{"formula": "the gas-phase ligand exchange SiCl2(CH2CH3)2 + Zn(C2H5)2 → SiCl(CH2CH3)3 + Zn(C2H5)Cl", "xc": "transition-state theory with Eckart tunneling on r2SCAN-D4//ωB97X-D3(BJ)", "remark": "not checked against measurements", "log₁₀[k_∞(100 °C)/(cm³ molec⁻¹ s⁻¹)]": -31.5, "log₁₀[k_∞(200 °C)/(cm³ molec⁻¹ s⁻¹)]": -28.3, "log₁₀[k_∞(300 °C)/(cm³ molec⁻¹ s⁻¹)]": -26.1, "log₁₀[k_∞(400 °C)/(cm³ molec⁻¹ s⁻¹)]": -24.6}